First-principles data

[PBE] BaAgF3 (space group Pm-3m, no. 221): cell volume per atom = 19.1 Å³/atom
[PBE] MnPbO4 (space group Cmmm, no. 65), Cr-for-Mn substitution (Cr(Mn)), -1.2% (001) epitaxial strain ({001} in tetragonal indexing), dopant fraction 1/4: unit cell dimension a = 6.611 Å, b-axis length = 6.736 Å, c-axis length = 3.199 Å, average distance from the impurity site to the 6 nearest atoms = 1.936 Å, per-atom volume change ΔV/V_0 = 0.260 %
[MACE-MPA-0 (machine-learned potential)] Bi2NiPdY2 (space group R3m, no. 160), neutral missing Bi atom (v(Bi)) (4-fold site), relative to the pure elements, supercell of 24 atoms: E_f = 3.27 eV
[PBEsol] (11-20) w-BN surface (space group P63mc, no. 186), 8.9 Å slab: surface formation energy = 2.55 J/m²
[HSE06@PBE] ordered Sn0.5Ge0.5Se (space group P21/m, no. 11), two-dimensional crystal, thickness of 2 layers: electron affinity χ = 3.85 eV
[BLYP] Na2Al2SiGe (space group P4mm), neutral Na vacancy (next to 4 Al, 1 Ge, 4 Na and 4 Si), 24-atom cell, from the pure elements (remark: doubtful: it includes the strain energy of another functional's geometry): E_f = 0.62 eV
[r2SCAN+rVV10] BiSbTe3 (space group R3m, no. 160), two-dimensional crystal, 1-layer: conduction-band effective mass = 0.11 mₑ
[PBE] Al4GaInN6 (space group P3m1, no. 156), neutral missing N atom (v(N)) (site 6 of 6), supercell of 36 atoms: average outward displacement of the defect's nearest neighbors = -0.006 Å, max. displacement of host atoms = 0.183 Å
[PBEsol] PbSnSi4Ge6 (space group C222, no. 21): cell volume per atom = 23.9 Å³/atom
[PBEsol] Ti3MoCN (space group Imm2), (010) surface, 8.4 Å film: electron work function = 3.69 eV
[r2SCAN] (110) ordered Mg0.5Cd0.5Ag surface (space group Fm-3m, no. 225), 7.0 Å slab: electron work function = 4.28 eV
[PET-MAD-S 1.6+D3(BJ) (machine-learned potential)] (110) zinc-blende GaP surface (space group F-43m, no. 216), 9.6 Å slab: surface formation energy = 1.05 J/m²; vs measured: surface energy = 0.94 J/m² ((110) face, fracture energy, fracture experiments)
[PBEsol] MoNbN2 (space group P-6m2, no. 187), neutral missing Nb atom (v(Nb)), supercell of 48 atoms: N(E) within ~0.4 eV of E_F = 0.463 states/eV per atom
[PBE] (11-20) ordered Mg0.5Zn0.5O surface (space group P3m1, no. 156), 8.2 Å slab: mean distance to the closest neighbouring atom = 1.943 Å, separation of the film's two opposite outermost atomic planes = 6.642 Å, closest atom–atom distance = 1.884 Å
[PET-OMat-S+D3(BJ) (machine-learned potential)] ordered Mg0.5Zn0.5Se (space group P3m1, no. 156), neutral missing Zn atom (v(Zn)), relative to the pure elements, supercell of 36 atoms: E_f = 3.36 eV
[PBE] Cr2F5 (space group C2/c, no. 15), Mn-for-Cr substitution (Mn(Cr)) (6-fold site), 1/8 substitution: total spin moment per cell = 29 μB, maximum atom-resolved spin moment = 4.873 μB